Computed values

When the Bᵢ defect in monoclinic HfO₂ (charge 0, spin 1/2, about C1 symmetry, nucleus: Hf with 7 O at 2.04 to 2.23 Å, 2.97 Å from the atom with the most spin) is calculated with DD-PBE0 on HSE06 geometries (remark: hardly checked against measurements for such a metal; this charge is never the stable one; the orbital term is left out, and may be large; the isotropic part lacks core polarization), the isotropic component of the ¹⁷⁷Hf hyperfine tensor is 25.9 MHz and the dipolar ¹⁷⁷Hf hyperfine coupling constant T (A∥ = a_iso + 2T) is 1.34 MHz.

We ran PBEsol on HSE06 geometries on the Ti_Hf defect in ordered Hf₀.₅Zr₀.₅O₂ (No. 7) (polar orthorhombic phase, Hf and Zr in alternate (001) planes, charge +2, spin 1, about C1 symmetry, nucleus: Hf with 7 O at 2.11 to 2.22 Å, 3.28 Å from the atom with the most spin) (remark: hardly checked against measurements for such a metal; a lower, rearranged state exists; the isotropic part lacks core polarization) and found that its isotropic component of the ¹⁷⁷Hf hyperfine tensor is -6.27 MHz and its dipolar ¹⁷⁷Hf hyperfine coupling constant T (A∥ = a_iso + 2T) is -0.24 MHz.